DFT results

* glassy InGaZnO<sub>4</sub>, O atom (bonded to 2 In and 2 Zn; 2.78 Å from the defect) at interstitial H (charge +1; as a hydroxyl; nearest metals Zn at 2.2 Å, In at 2.5 Å, In at 2.6 Å, Ga at 2.6 Å and In at 2.7 Å): HSE06 on r²SCAN geometries (remark: such values missed their lab check; a learned potential made the glass) NQCC C_Q for ¹⁷O -3.76 MHz